Crystal; Case; Functional; Remark; Result
clean TiN(100); reaction Co(CO)3(NO) → Co(CO)2(NO)* + CO*, cell footprint 1.16 nm²; rev-vdW-DF2//r2SCAN+rVV10; "not checked against measurements; a structure isn't fully relaxed"; ΔE_rxn (separated reactants → adsorbed products, surface annealed) -1.87 eV
bare Cu(111); "reaction HfCl4 → HfCl3* + Cl* at a full inhibitor layer of 1,2-ethanedithiol (bound by ethanedithiol → C2H5S2* + ½ H2; 6.1 per nm²), less one molecule per cell,, 1.48 nm² cell"; rev-vdW-DF2//r2SCAN+rVV10; "not checked against measurements; a surface atom is drawn up, over an unknown barrier; the reference layer relaxed to a lower form"; reaction energy from the separated reactants to the adsorbed products 0.78 eV